Q: What does r2SCAN with HSE06 band edges give for Cl on O's site in CaC2O4 [Pmna] (site 4h at 0 0.47 0.18, in the growth that favours it most)?
A: The formation energy with Fermi level at valence band top (charge +1) is -0.54 eV.

Task: estimate the r2SCAN result for VRh2Pt intermetallic [Ama2].
Answer: field gradient Vzz (Pt) 5.43 ×10²¹ V/m² and field gradient's asymmetry (Pt) 0.33

Q: What does r2SCAN give for the barium palladium phosphide Ba8PdP2 [C2/m]?
A: The plasma frequency is 0.85 eV, the rms Fermi velocity is 1.93 ×10⁵ m/s, the resistivity times mean free path is 138 ×10⁻¹⁶ Ω m², the lowest plasma frequency is 0.59 eV, the highest plasma frequency is 1.09 eV and the resistivity times mean free path along best axis is 86.2 ×10⁻¹⁶ Ω m².

Task: estimate the r2SCAN with HSE06 band edges result for Sb(Ge) in Ge2 O6 Zr1 [C2/c] (in the growth regime where the defect forms most readily).
Answer: formation energy with Fermi level at valence band top (charge +1) -1.96 eV, formation energy with Fermi level at valence band top (charge 0) 1.94 eV and formation energy with Fermi level at valence band top (charge -1) 4.86 eV

Q: What does r2SCAN give for MnGa2O4 [C2/m]?
A: The mean field temperature is 149 K, the Curie Weiss temperature is -192 K, the magnon bandwidth is 16 meV and the fastest magnon speed is 7.6 km/s.
As measured, MnGa2O4 (cubic, Fd-3m) has a Curie-Weiss temperature of -154 K.

Q: What does r2SCAN give for the 189Os Mössbauer effect in iron protactinium osmium oxide FePaOsO6 [C2/c]?
A: The quadrupole coupling (Os) is 4.49 mm/s, the field gradient Vzz (Os) is 6.31 ×10²¹ V/m² and the field gradient's asymmetry (Os) is 0.18.

Q: What does r2SCAN give for the 197Au Mössbauer effect in Y2AuIn3 intermetallic [Pmm2]?
A: The quadrupole splitting (Au) is 3.37 mm/s, the field gradient Vzz (Au) is 31.7 ×10²¹ V/m² and the field gradient's asymmetry (Au) is 0.17.

Task: estimate the r2SCAN result for chalcopyrite AgGaSe2 [I-42d].
Answer: hole polaron mass 0.42 m_e

Task: estimate the r2SCAN with HSE06 band edges result for Si on V's site in brannerite-type CdV2O6 [C2/m].
Answer: transition level above valence band (+2/+1) 0.75 eV

Task: estimate the r2SCAN + spin-orbit coupling result for Gd2O2IBr [P4mm].
Answer: magnetic anisotropy constant -0.17 MJ/m³ and magnetic anisotropy energy -0.071 meV per magnetic atom

Q: What does r2SCAN with HSE06 band edges give for Mn(i) in diamond cubic silicon [Fd-3m]?
A: The transition level above valence band (+2/+1) is 0.27 eV and the transition level below conduction band (+2/+1) is 0.88 eV.
In the lab, Si (Fd-3m) shows a defect level above the valence band of 0.26 eV (for Mn, donor, ++/+, interstitial) and a defect level above the valence band of 0.25 eV (for Mn, double donor (+/++), interstitial).

Task: estimate the r2SCAN+rVV10 result for the yttrium niobium chloride YNb6Cl18 [R-3].
Answer: electron density of states mass 12 m_e, effective density of conduction states at 300 K 1e+21 per cm³, distance to the next conduction band of its spin 0.75 eV, hole density of states mass 9.6 m_e and effective density of valence states at 300 K 7.5e+20 per cm³